Relaxed structures from a DFT study of the reaction Ge-S + H2 → Ge-H + H-S of one molecule with one Ge-S bond in amorphous GeS2

They can include metastable forms, forms that only their symmetry keeps from distorting, and reference structures, such as a clean host or a free molecule. Many lattices were held, and may come from another functional. Learned potentials proposed many of the starting structures, and made any amorphous part.

A cell of the film with the gas or its products, at a minimum along the reaction's path (34 Ge, 2 H and 68 S atoms), relaxed in r2SCAN+rVV10:
104
Lattice="14.9965 0.2922 0.1177 0.3114 13.8391 -0.1146 0.1406 -0.1104 13.7035" pbc="T T T"
S 11.925 0.288 0.23
S 3.336 3.629 0.416
Ge 11.657 5.232 0.357
Ge 1.748 1.621 0.523
S 12.54 10.384 0.528
H 8.481 12.429 0.518
S 1.533 9.965 0.65
S 6.21 5.544 0.763
S 8.56 1.891 0.933
S 3.223 13.829 1.141
S 9.632 5.499 1.19
Ge 14.947 4.808 1.465
Ge 12.384 12.374 1.456
Ge 10.393 0.889 1.732
S 15.06 2.612 1.887
Ge 4.831 4.322 2.009
S 4.983 8.883 2.038
Ge 9.314 3.561 2.214
S 12.974 5.485 2.162
Ge 6.017 6.973 2.507
S 14.368 12.582 2.485
S 1.454 5.576 2.613
S 6.077 12.25 2.697
S 10.571 12.765 2.695
S 5.17 2.259 2.767
S 8.386 9.291 2.825
S 14.228 8.774 2.886
S 11.091 2.538 3.067
Ge 6.359 10.134 3.272
S 7.909 7.463 3.632
S 4.607 5.714 3.721
S 8.001 4.312 3.837
Ge 14.274 10.813 3.841
Ge 0.316 6.955 3.972
Ge 6.693 2.609 4.364
S 7.854 0.726 4.54
Ge 6.572 13.033 4.739
S 1.03 11.042 4.945
S 12.332 11.035 4.884
S 12.101 7.196 5.197
S 2.008 7.584 5.277
S 13.855 6.247 5.522
S 6.039 10.008 5.493
S 4.674 13.668 5.726
S 7.526 11.374 5.889
S 1.331 1.275 6.243
Ge 12.354 9.224 6.173
S 5.904 3.323 6.327
Ge 1.038 9.296 6.311
S 9.474 2.992 6.544
S 12.87 2.475 6.608
S 10.368 9.756 7.05
S 2.795 4.482 7.204
Ge 7.554 2.557 7.619
S 9.322 6.241 7.571
S 14.126 9.198 7.561
Ge 14.56 1.534 7.748
S 2.554 10.12 7.686
Ge 5.395 13.849 7.845
Ge 11.073 2.25 7.89
Ge 2.24 2.436 7.922
S 7.278 0.415 8.135
S 14.435 13.229 8.08
S 10.495 0.209 8.488
Ge 9.836 8.2 8.523
S 4.587 7.187 8.866
S 5.298 11.92 8.964
S 3.9 1.506 9.107
Ge 3.02 5.614 9.106
S 0.439 2.495 9.245
Ge 2.866 8.564 9.247
Ge 9.262 4.977 9.404
S 1.283 6.986 9.448
S 7.901 8.779 9.419
Ge 12.665 13.443 9.479
S 7.472 3.664 9.551
S 11.231 3.82 9.567
S 11.605 7.909 9.83
S 12.39 11.417 10.232
Ge 14.794 11.171 10.309
S 8.651 12.236 10.599
S 12.944 1.323 10.827
S 3.317 4.141 10.762
Ge 6.409 12.381 10.91
S 3.052 9.944 10.984
Ge 8.257 10.118 11.174
S 9.026 5.815 11.459
Ge 10.906 2.26 11.575
Ge 10.529 7.452 11.704
S 14.847 8.893 11.946
S 6.226 10.41 12.007
S 5.402 0.282 12.117
S 1.833 1.269 12.102
S 15.035 12.491 12.31
Ge 2.017 8.697 12.5
Ge 3.519 13.157 12.461
Ge 2.567 5.065 12.659
S 9.597 9.217 12.694
S 0.376 4.869 12.853
S 3.488 7.054 12.938
S 12.459 3.357 12.985
S 12.22 7.059 13.06
Ge 14.737 10.649 13.422
H 8.682 12.497 13.497

A cell of the film with the gas or its products, at a minimum along the reaction's path (34 Ge, 2 H and 68 S atoms), relaxed in r2SCAN+rVV10:
104
Lattice="14.9965 0.2922 0.1177 0.3114 13.8391 -0.1146 0.1406 -0.1104 13.7035" pbc="T T T"
S 12.091 13.934 0.017
H 9.947 9.036 0.34
S 3.299 3.672 0.42
Ge 11.731 5.082 0.428
S 12.469 10.22 0.457
Ge 1.654 1.654 0.558
S 6.243 5.561 0.685
S 1.437 9.849 0.674
S 8.479 1.812 0.846
S 3.128 13.826 1.068
S 9.679 5.365 1.182
Ge 12.228 12.203 1.389
Ge 10.256 0.721 1.633
Ge 14.961 4.855 1.591
S 0.079 2.371 1.912
Ge 4.848 4.367 1.946
S 5.089 8.928 1.935
Ge 9.311 3.421 2.164
S 12.952 5.43 2.279
Ge 6.092 7.006 2.419
S 14.179 12.52 2.456
S 10.337 12.554 2.516
S 5.136 2.289 2.691
S 1.453 5.637 2.734
S 6.047 12.269 2.722
S 11.01 2.292 3.036
S 14.161 8.783 2.985
S 8.428 9.373 2.971
Ge 6.354 10.159 3.297
S 4.661 5.779 3.644
S 7.955 7.476 3.603
S 8.001 4.275 3.734
Ge 14.178 10.831 3.912
Ge 0.304 7.018 4.083
Ge 6.652 2.618 4.292
S 7.812 0.741 4.509
Ge 6.527 13.058 4.766
S 0.968 11.129 4.947
S 12.255 11.055 4.978
S 2.025 7.709 5.317
S 12.108 7.242 5.399
S 5.969 10.025 5.51
S 13.886 6.327 5.686
S 4.62 13.69 5.739
S 7.451 11.389 5.937
S 1.316 1.488 6.12
S 5.85 3.409 6.213
Ge 12.34 9.293 6.34
Ge 1.057 9.417 6.36
S 12.843 2.676 6.532
S 9.446 3.171 6.492
S 2.823 4.637 7.183
S 10.4 9.9 7.263
Ge 7.505 2.671 7.507
Ge 14.545 1.701 7.623
S 14.171 9.318 7.654
S 2.602 10.248 7.713
Ge 11.053 2.392 7.815
Ge 2.224 2.587 7.841
S 9.204 6.527 7.767
S 14.46 13.387 7.921
Ge 5.055 0.118 7.957
S 7.257 0.527 7.995
S 10.525 0.32 8.346
Ge 9.712 8.455 8.799
S 4.658 7.267 8.892
S 3.846 1.63 9.052
Ge 3.06 5.715 9.113
S 5.306 12.122 9.118
S 0.417 2.625 9.155
Ge 2.954 8.674 9.256
Ge 12.705 13.563 9.331
S 7.374 3.743 9.448
Ge 9.187 5.031 9.41
S 1.346 7.119 9.415
S 11.18 3.912 9.537
S 7.874 9.289 9.661
S 12.444 11.55 10.136
S 11.37 8.242 10.242
Ge 14.839 11.322 10.334
S 8.603 12.943 10.576
S 3.231 4.193 10.746
S 12.966 1.387 10.757
S 3.182 9.996 11.048
Ge 6.41 12.814 11.019
Ge 8.523 10.815 11.202
S 8.904 5.664 11.508
Ge 10.936 2.265 11.566
S 14.868 8.971 11.811
H 9.847 10.444 11.851
Ge 10.399 7.237 11.971
S 5.209 0.675 12.14
S 1.638 1.42 12.133
S 6.576 10.941 12.285
Ge 3.424 13.347 12.347
S 14.976 12.504 12.433
Ge 2.025 8.729 12.46
Ge 2.536 5.098 12.678
S 12.348 6.732 12.863
S 3.491 7.079 12.881
S 0.349 4.951 12.977
S 12.485 3.146 13.132
S 9.075 8.299 13.415
Ge 14.683 10.593 13.414

A cell of the film after the reaction (34 Ge, 2 H and 68 S atoms), relaxed in r2SCAN+rVV10:
104
Lattice="14.9965 0.2922 0.1177 0.3114 13.8391 -0.1146 0.1406 -0.1104 13.7035" pbc="T T T"
S 12.092 13.953 0.009
H 9.895 9.033 0.344
S 3.308 3.677 0.415
Ge 11.734 5.089 0.438
S 12.468 10.232 0.444
Ge 1.675 1.654 0.547
S 6.245 5.56 0.697
S 1.438 9.857 0.673
S 8.472 1.832 0.839
S 3.161 13.833 1.052
S 9.687 5.377 1.201
Ge 12.223 12.215 1.374
Ge 10.25 0.735 1.619
Ge 14.971 4.849 1.588
S 0.096 2.364 1.903
S 5.085 8.931 1.922
Ge 4.843 4.374 1.955
Ge 9.301 3.432 2.169
S 12.964 5.411 2.289
Ge 6.084 7.011 2.424
S 14.166 12.525 2.456
S 10.327 12.564 2.493
S 5.119 2.296 2.707
S 1.454 5.642 2.734
S 6.045 12.272 2.713
S 11.003 2.298 3.031
S 14.153 8.788 2.981
S 8.42 9.376 2.98
Ge 6.341 10.162 3.291
S 4.647 5.791 3.649
S 7.942 7.482 3.618
S 7.989 4.278 3.741
Ge 14.16 10.835 3.911
Ge 0.298 7.023 4.079
Ge 6.643 2.621 4.301
S 7.803 0.742 4.508
Ge 6.519 13.058 4.759
S 0.947 11.133 4.948
S 12.236 11.054 4.977
S 2.017 7.719 5.313
S 12.105 7.243 5.402
S 5.946 10.028 5.502
S 13.887 6.334 5.689
S 4.613 13.695 5.735
S 7.432 11.386 5.934
S 1.323 1.481 6.124
S 5.851 3.411 6.227
Ge 12.327 9.296 6.345
Ge 1.042 9.421 6.359
S 12.851 2.663 6.524
S 9.448 3.165 6.494
S 2.819 4.635 7.179
S 10.388 9.89 7.279
Ge 7.509 2.667 7.515
Ge 14.55 1.694 7.624
S 14.159 9.32 7.656
S 2.589 10.25 7.712
Ge 11.06 2.382 7.806
Ge 2.225 2.585 7.845
S 9.206 6.513 7.78
S 14.466 13.38 7.926
Ge 5.054 0.116 7.952
S 7.256 0.522 7.992
S 10.532 0.31 8.336
Ge 9.718 8.437 8.815
S 4.653 7.274 8.878
S 3.851 1.631 9.053
Ge 3.06 5.719 9.107
S 5.3 12.115 9.107
S 0.418 2.621 9.158
Ge 2.951 8.679 9.253
Ge 12.705 13.553 9.331
Ge 9.204 5.013 9.417
S 1.346 7.12 9.417
S 7.393 3.724 9.463
S 11.197 3.895 9.53
S 7.884 9.251 9.706
S 12.448 11.54 10.135
S 11.379 8.214 10.253
Ge 14.846 11.316 10.328
S 8.612 12.917 10.544
S 3.239 4.2 10.742
S 12.97 1.377 10.755
S 3.187 9.999 11.045
Ge 6.421 12.805 10.998
Ge 8.534 10.805 11.217
S 8.945 5.617 11.529
Ge 10.942 2.269 11.56
S 14.876 8.971 11.811
H 9.856 10.456 11.88
Ge 10.397 7.23 11.988
S 5.234 0.68 12.109
S 1.652 1.421 12.123
S 6.584 10.951 12.293
Ge 3.448 13.356 12.33
S 14.982 12.508 12.422
Ge 2.033 8.735 12.462
Ge 2.541 5.101 12.674
S 12.338 6.781 12.93
S 3.495 7.082 12.884
S 0.354 4.953 12.975
S 12.497 3.177 13.104
S 9.039 8.291 13.402
Ge 14.686 10.6 13.408

A cell of the film after the gas was taken out (34 Ge and 68 S atoms), relaxed in r2SCAN+rVV10:
102
Lattice="14.9965 0.2922 0.1177 0.3114 13.8391 -0.1146 0.1406 -0.1104 13.7035" pbc="T T T"
S 11.925 0.307 0.304
S 3.324 3.646 0.528
Ge 11.65 5.237 0.466
Ge 1.73 1.633 0.641
S 12.533 10.381 0.588
S 1.528 9.973 0.75
S 6.198 5.559 0.881
S 8.542 1.916 0.998
S 9.626 5.506 1.299
S 3.203 13.838 1.252
Ge 12.342 12.37 1.505
Ge 14.939 4.824 1.582
Ge 10.366 0.891 1.788
S 15.054 2.631 2.014
Ge 4.82 4.332 2.122
S 4.979 8.895 2.167
Ge 9.3 3.562 2.309
S 12.96 5.488 2.276
Ge 6.006 6.98 2.632
S 14.299 12.605 2.578
S 1.435 5.608 2.728
S 10.463 12.724 2.654
S 6.089 12.257 2.807
S 5.158 2.266 2.877
S 8.39 9.285 2.945
S 14.19 8.801 2.986
S 11.064 2.512 3.159
Ge 6.369 10.142 3.391
S 4.594 5.718 3.839
S 7.901 7.462 3.756
S 7.994 4.316 3.936
Ge 14.225 10.841 3.941
Ge 0.283 6.988 4.076
Ge 6.685 2.617 4.471
S 7.857 0.742 4.646
Ge 6.579 13.046 4.849
S 0.988 11.08 5.036
S 12.285 11.065 4.983
S 12.069 7.234 5.313
S 1.978 7.624 5.374
S 13.826 6.287 5.634
S 6.05 10.025 5.612
S 4.68 13.678 5.84
S 7.537 11.394 6.003
S 1.322 1.294 6.34
Ge 12.323 9.264 6.287
S 5.901 3.339 6.433
Ge 1.012 9.338 6.407
S 12.864 2.501 6.711
S 9.471 3.028 6.651
S 10.35 9.802 7.184
S 2.792 4.499 7.305
Ge 7.555 2.585 7.726
S 9.298 6.293 7.698
S 14.104 9.24 7.664
Ge 14.552 1.553 7.847
S 2.541 10.149 7.779
Ge 11.068 2.278 7.994
Ge 2.232 2.453 8.02
Ge 5.4 13.868 7.96
S 14.424 13.248 8.175
S 7.281 0.444 8.254
S 10.486 0.236 8.589
Ge 9.821 8.247 8.658
S 4.575 7.207 8.959
S 5.326 11.945 9.095
S 3.878 1.511 9.214
Ge 3.01 5.633 9.207
S 0.433 2.513 9.344
Ge 2.853 8.585 9.335
Ge 9.253 5.01 9.517
S 1.271 7.006 9.534
S 7.891 8.843 9.557
Ge 12.657 13.466 9.577
S 7.464 3.694 9.657
S 11.221 3.849 9.671
S 11.593 7.946 9.957
S 12.375 11.443 10.336
Ge 14.777 11.18 10.405
S 8.66 12.291 10.816
S 12.939 1.351 10.918
S 3.299 4.16 10.865
S 3.049 9.96 11.075
Ge 6.408 12.427 11.055
Ge 8.249 10.161 11.328
S 9.012 5.842 11.573
Ge 10.899 2.275 11.674
Ge 10.519 7.473 11.828
S 14.85 8.902 12.041
S 5.373 0.328 12.241
S 1.808 1.293 12.218
S 6.214 10.454 12.154
S 15.033 12.502 12.404
Ge 2.019 8.712 12.594
Ge 3.499 13.181 12.568
Ge 2.559 5.081 12.768
S 9.579 9.225 12.837
S 0.368 4.885 12.969
S 3.487 7.069 13.038
S 12.452 3.366 13.091
S 12.217 7.064 13.169
Ge 14.738 10.66 13.514
